Computed values

Within r²SCAN, a Zn atom (bonded to 4 O; 3.79 Å from the defect) at an O vacancy holding one H (charge -1; as H on metal; the missing O was bonded to 1 In, 1 Ga and 1 Zn; nearest metals Zn at 1.6 Å, Ga at 2.0 Å, In at 2.5 Å, Ga at 3.2 Å and Zn at 3.7 Å) in amorphous InGaZnO4 of low density (4.75 g/cm³) (remark: not checked against measurements; a learned potential made the glass; metals trap two of the electrons, and in HSE06 such forms are almost never as stable as charge +1; without the cell's charged background, about 0.2 eV higher per unit of positive charge; with the core hole its sign may differ) is found to have an initial-state ΔBE(Zn 1s) vs. the Zn mean in the defect-free film of -0.74 eV and a Zn 1s binding energy shift in the initial-state approximation, relative to the same atom without the defect of -0.13 eV.
Within r²SCAN, a Zn atom (bonded to 5 O; to 4 O without the defect; 2.55 Å from the defect) at interstitial H (charge +1; as a hydroxyl; nearest metals Zn at 2.5 Å, Zn at 2.5 Å, Zn at 2.7 Å, Zn at 2.9 Å and Zn at 3.2 Å) in amorphous Ga-Zn oxide (Ga:Zn = 1:2) (remark: not checked against measurements; a learned potential made the glass; includes a lasting rearrangement of the glass; without the cell's charged background, about 0.2 eV higher per unit of positive charge; with the core hole its sign may differ) is found to have an initial-state ΔBE(Zn 1s) vs. the Zn mean in the defect-free film of 0.46 eV and a Zn 1s binding energy shift in the initial-state approximation, relative to the same atom without the defect of 0.17 eV.
A Zn atom (bonded to 4 O; 2.60 Å from the defect) at interstitial H (charge +1; as a hydroxyl; nearest metals Ga at 2.3 Å, Zn at 2.4 Å, Zn at 2.5 Å, Zn at 2.6 Å and In at 3.1 Å) in amorphous In-Ga-Zn-O (In:Ga:Zn = 1:1:2) was studied in r²SCAN (remark: not checked against measurements; a learned potential made the glass; without the cell's charged background, about 0.2 eV higher per unit of positive charge; with the core hole its sign may differ), where its initial-state ΔBE(Zn 1s) vs. the Zn mean in the defect-free film equals 0.72 eV and its Zn 1s binding energy shift in the initial-state approximation, relative to the same atom without the defect equals 0.15 eV.
A Zn atom (bonded to 4 O; 3.79 Å from the defect) at interstitial H (charge -1; as a hydroxyl; nearest metals Zn at 2.3 Å, Zn at 2.4 Å, Ga at 2.4 Å, Zn at 2.7 Å and Zn at 2.9 Å) in amorphous In-Ga-Zn-O (In:Ga:Zn = 1:3:6) was studied in r²SCAN (remark: not checked against measurements; a learned potential made the glass; metals trap two of the electrons, and in HSE06 such forms are almost never as stable as charge +1; without the cell's charged background, about 0.2 eV higher per unit of positive charge; with the core hole its sign may differ), where its initial-state ΔBE(Zn 1s) vs. the Zn mean in the defect-free film equals 0.08 eV and its Zn 1s binding energy shift in the initial-state approximation, relative to the same atom without the defect equals -0.01 eV.
Within r²SCAN, a Zn atom (neighbours O at 1.92, 1.94 and 1.94 Å; H at 1.64 Å; nearest metal Zn at 2.68 Å; 1.64 Å from the defect) at an O vacancy holding one H (charge -1; as H on metal; the missing O was bonded to 1 In and 3 Zn; nearest metals Zn at 1.5 Å, Zn at 1.8 Å, In at 2.0 Å, Zn at 2.5 Å and Zn at 3.1 Å) in amorphous In-Zn-O with In:Zn = 1:3 (remark: not checked against measurements; a learned potential made the glass; it may ionize in a larger cell; metals trap two of the electrons, and in HSE06 such forms are almost never as stable as charge +1; without the cell's charged background, about 0.2 eV higher per unit of positive charge; with the core hole its sign may differ) is found to have an initial-state ΔBE(Zn 1s) vs. the Zn mean in the defect-free film of 0.46 eV and a Zn 1s binding energy shift in the initial-state approximation, relative to the same atom without the defect of 0.77 eV.
A Zn atom (bonded to 4 O; 2.55 Å from the defect) at interstitial H (charge +1; as a hydroxyl; nearest metals Zn at 2.3 Å, Zn at 2.5 Å, Zn at 2.5 Å, In at 2.6 Å and Ga at 2.7 Å) in amorphous In-Ga-Zn-O (In:Ga:Zn = 1:1:4) was studied in r²SCAN (remark: not checked against measurements; a learned potential made the glass; without the cell's charged background, about 0.2 eV higher per unit of positive charge; with the core hole its sign may differ), where its initial-state ΔBE(Zn 1s) vs. the Zn mean in the defect-free film equals 0.04 eV and its Zn 1s binding energy shift in the initial-state approximation, relative to the same atom without the defect equals 0.02 eV.